When ZnCd4SSe4 [Imm2] (+4.5% shear strain between [100] and [010]) is calculated with optB88-vdW, the computed Eg is 0.5 eV.
We ran HSE06+D3(BJ) on PtSe2 [R-3m] (at 0.5 GPa) and found that its computed Eg is 0.2 eV. Measurements on PtSe2 (1T, P-3m1) find a band gap of 0.62 eV (film, bilayer, scanning tunneling spectroscopy).
When InGa3PSb3 [Pmm2] is calculated with DFT (PBEsol) (remark: doubtful: the gap is so narrow that the bands may be crossed or inverted), the computed Eg is 0.0 eV.
We ran GLLB-SC on Al2O3 [R-3] and found that its computed Eg is 9.6 eV. As measured, Al2O3 (phase not stated) has a band gap of 8.8 eV (direct).